DFT results

## Hf₃PdC [Cmcm]
DFT (r2SCAN) results
cell volume per atom: 17.0 Å^3/atom

## Na₂Co₂F₇ [C2/m]
r²SCAN+U results
cell volume per atom: 12.5 Å^3/atom